{"compound": "FeAuTe2", "space_group": "P-3m1", "method": "AM05", "remark": "doubtful: it includes the strain energy of another functional's geometry", "formation energy [eV/atom]": 0.0}
{"compound": "TiSiN2O", "space_group": "Cc", "method": "HSEsol", "computed band gap [eV]": 3.7}
{"compound": "Pd2CaSi2(100) surface", "space_group": "I4/mmm", "system": "6.2 Å thick layer", "method": "r2SCAN", "remark": "doubtful", "density of states within about 0.2 eV of the Fermi level [states/eV per atom]": 0.551}
{"compound": "gallium bismide", "system": "(110) thin film, ≈11 Å thick, Bi → As substitution at the outermost Bi sites", "method": "PBE+D3(BJ)", "work function [eV]": 4.3}
{"compound": "Ag3Ti", "space_group": "Imm2", "method": "EAM (force field)", "shear modulus (Hill average) [GPa]": 33.03, "Young's modulus (Hill average) [GPa]": 90.05, "highest zone-centre vibration of the computed cell [cm⁻¹]": 230.5, "Poisson's ratio (Hill average)": 0.363, "longitudinal speed of sound in a polycrystal [km/s]": 4.163, "transverse speed of sound in a polycrystal [km/s]": 1.929}
{"compound": "Ta2HfMgO8", "space_group": "P2", "system": "neutral point defect Li_i, 24-atom simulation cell", "method": "PBE", "net spin moment of the cell [μB]": 0.932, "largest spin moment on one atom [μB]": 0.189}
{"compound": "bcc elemental iron", "space_group": "Im-3m", "system": "point defect Mn_Fe, x_Mn = 12.5%", "method": "r2SCAN", "density of states within about 0.4 eV of the Fermi level [states/eV per atom]": 0.646, "spin polarisation near the Fermi level [%]": -60.51, "net spin moment of the cell [μB]": 21.85, "largest spin moment on one atom [μB]": 3.256}
{"compound": "elemental potassium", "system": "(0001) thin film, ≈8 Å thick, K → Na substitution at the outermost K sites", "method": "PBEsol", "density of states within about 0.2 eV of the Fermi level [states/eV per atom]": 0.811}